Computed values

Within optB88-vdW//r²SCAN+rVV10, the reaction Mo(CO)6 → Mo(CO)5* + CO at a full inhibitor layer of butyl(dimethylamino)dimethylsilane (bound by SiMe2(nBu)(NMe2) + H* → SiC6H15* + C2H7N; 2.7 per nm²), less one molecule per cell, on amorphous Al2O3 film surface with an areal OH density of 7.2/nm² (1.11 nm² supercell) (remark: not checked against measurements; one patch of a glass that a learned potential made; the reference layer relaxed to a lower form; the slab has a lower form) is found to have a transition-state energy referenced to the reactants at infinite separation of 1.00 eV, a ΔE‡ (from the adsorbed state) of 1.64 eV, a reaction energy from the separated reactants to the adsorbed products of 0.11 eV and an overall energy change of reaction from isolated reactants to isolated products of 0.33 eV.

The reaction [C2H3O2]* + MoCl5 → Cl* + [C2H3O2]MoCl4* at a full inhibitor layer of acetic acid (bound by AcOH → C2H3O2* + ½ H2; 6.7 per nm²) on bare Cu(111) (1.48 nm² cell) was studied in r²SCAN+rVV10 (remark: not checked against measurements; a higher saddle may lie on the way; an unconfirmed saddle), where its transition-state energy referenced to the reactants at infinite separation equals -0.19 eV.

Within rev-vdW-DF2//r²SCAN+rVV10, the reaction [C6H5N]H* + Hf(NMe2)4 → [C6H5N]Hf(NMe2)3* + HNMe2 (Hf(NMe2)4 = tetrakis(dimethylamido)hafnium) at a full inhibitor layer of aniline (bound by aniline → C6H6N* + H*; 4.5 per nm²), less one molecule per cell, on bare C54-TiSi2(001) (1.57 nm² cell) (remark: not checked against measurements; other bonds change too; the slab has a lower form) is found to have a transition-state energy referenced to the reactants at infinite separation of 0.85 eV, a reaction energy from the separated reactants to the adsorbed products of 0.86 eV and an overall energy change of reaction from isolated reactants to isolated products of 1.03 eV.

The reaction [C2H3O2]* + Hf(NMe2)4 → NMe2* + [C2H3O2]Hf(NMe2)3* (Hf(NMe2)4 = tetrakis(dimethylamido)hafnium) at a full inhibitor layer of acetic acid (bound by AcOH + OH* → C2H3O2* + H2O; 3.8 per nm²) on disordered RuO2 layer on Ru(0001), with 3.8 OH per nm² (a model of ruthenium's native oxide) (1.57 nm² cell) was studied in rev-vdW-DF2//r²SCAN+rVV10 (remark: not checked against measurements; from a constrained structure, not a true saddle; its electronic state is in doubt; one patch of a glass that a learned potential made; other bonds change too), where its transition-state energy referenced to the reactants at infinite separation equals -0.90 eV.

The reaction Mo(C6H6)2 → C12H11Mo* + H* (by C-H scission) at a full inhibitor layer of (dimethylamino)trimethylsilane (bound by SiMe3(NMe2) → SiC5H14N* + ½ H2; 2.0 per nm²) on clean W(110) (1.48 nm² supercell) was studied in optB88-vdW//r²SCAN+rVV10 (remark: not checked against measurements; a structure isn't fully relaxed; the inhibitors move aside, over an unknown barrier), where its transition-state energy referenced to the reactants at infinite separation equals 1.25 eV and its E_TS(inhibited) − E_TS(uninhibited), each at its best site equals 4.11 eV.

The reaction SiH3(nBu) → C4H11Si* + H* (by C-H scission; SiH3(nBu) = butylsilane) on bare Ru(0001) (1.01 nm² cell) was studied in r²SCAN+rVV10 (remark: this method missed its lab check on barriers; other bonds change too), where its transition-state energy referenced to the reactants at infinite separation equals -2.71 eV and its largest barrier from any local minimum along the path equals 0.42 eV.

Within r²SCAN+rVV10, the reaction Si-O + HBr → Si-Br + H-O of one molecule with one Si-O bond in organosilica glass (SiCOH) with equimolar CH3 and Si (model composition Si22C22O33H66) (at a typical Si–O–Si linkage of 148°, breaking bond 1.63 Å, target Si bonded to 3 O and 1 C, leaving O to 2 Si) (remark: barely checked against measurements; the glass is a bond-switching model; probably about 0.2 eV too low, to judge by coupled cluster on molecules) is found to have a TS energy (relative to the isolated molecule and bare glass) of 1.20 eV and a ΔE‡ relative to the molecule's lowest minimum beside the bond of 1.45 eV.

Within r²SCAN+rVV10, the reaction [CHO2]* + HfCp(NMe2)3 → NMe2* + [CHO2]Hf(C5H5)(NMe2)2* (HfCp(NMe2)3 = (cyclopentadienyl)tris(dimethylamido)hafnium) at a full inhibitor layer of HCOOH (bound by HCOOH + OH* → CHO2* + H2O; 6.7 per nm²), less one molecule per cell, on amorphous HfO2 with 6.7 OH per nm² (1.19 nm² cell) (remark: not checked against measurements; from a constrained structure, not a true saddle; one patch of a glass that a learned potential made; the top may be a constrained point on the way into the layer) is found to have a transition-state energy referenced to the reactants at infinite separation of -0.49 eV.